Compound  Space group  Case  Theory  Result  observed
Pd2InAl3  Fmm2  +2% biaxial strain in the (100) plane, other dimensions held  GGA-PBE  mean density of states in a window of roughly ±0.2 eV centred on EF 0.411 states/eV per atom  -
Ta3S4  C2/m  -2% uniaxial strain along [100]  GGA-PBE  mean density of states in a window of roughly ±0.2 eV centred on EF 0.442 states/eV per atom; strain energy 3.134 meV atom⁻¹; tension-positive uniaxial stress -2.817 GPa  -
Sr2Hg4TlIn  R-3m  -  DFT-LDA  mean density of states in a window of roughly ±0.2 eV centred on EF 0.487 states/eV per atom  -
TaNbCN  R3m  -  DFT-LDA  mean density of states in a window of roughly ±0.2 eV centred on EF 0.295 states/eV per atom; avg. Fermi velocity vF 7.739 10⁵ m/s  -
NbMoIr6  P-6m2  -  vdW-DF2  mean density of states in a window of roughly ±0.2 eV centred on EF 0.511 states/eV per atom  -
gamma′-Pt3Al  -  +1.6% (001) biaxial strain  r²SCAN  mean density of states in a window of roughly ±0.2 eV centred on EF 0.666 states/eV per atom; avg. Fermi velocity vF 3.913 10⁵ m/s; mean in-plane stress σ∥ (positive = tensile) 4.792 GPa  -
ZrN (zirconium(III) nitride)  P6_3/mmc  relaxed from P-3m1  SCAN  mean density of states in a window of roughly ±0.2 eV centred on EF 0.253 states/eV per atom; energy relative to the P63/mmc phase 0.00 meV atom⁻¹  -
AuI (aurous iodide)  Cmcm  -  r²SCAN  mean density of states in a window of roughly ±0.2 eV centred on EF 0.312 states/eV per atom  -
IrSi  Pm-3m  at 1.5 GPa  GGA-PBE  mean density of states in a window of roughly ±0.2 eV centred on EF 1.159 states/eV per atom; avg. Fermi velocity vF 3.414 10⁵ m/s  -
TaSe2  -  sheet  WC  mean density of states in a window of roughly ±0.2 eV centred on EF 0.813 states/eV per atom  -
TaMoIr2  P4/mmm  -  GGA-PBE  mean density of states in a window of roughly ±0.2 eV centred on EF 0.691 states/eV per atom; avg. Fermi velocity vF 5.823 10⁵ m/s  -
1T-TiSSe  P3m1  -  r²SCAN  mean density of states in a window of roughly ±0.2 eV centred on EF 0.154 states/eV per atom; avg. Fermi velocity vF 3.364 10⁵ m/s  -
Sr2MnFeO6  P4/mmm  -  r²SCAN+rVV10  mean density of states in a window of roughly ±0.2 eV centred on EF 0.090 states/eV per atom; spin polarisation near the Fermi level 64.44 %; largest atomic spin magnetic moment 3.283 μ_B  -
hcp Ni  P63/mmc  -  GGA-PBE  mean density of states in a window of roughly ±0.2 eV centred on EF 2.088 states/eV per atom; spin polarisation near the Fermi level -83.39 %; largest atomic spin magnetic moment 0.620 μ_B  Ni (fcc, Fm-3m): ordered moment = 0.6 μB (for Ni, 0 K, neutron diffraction)
B2NAs  C2/m  -  r²SCAN  mean density of states in a window of roughly ±0.2 eV centred on EF 0.112 states/eV per atom  -
α-tungsten monoboride  I4_1/amd  -1.5% strain applied along the [001] axis  GGA-PBEsol  mean density of states in a window of roughly ±0.2 eV centred on EF 0.298 states/eV per atom; strain energy 3.701 meV atom⁻¹; tension-positive uniaxial stress -7.769 GPa  -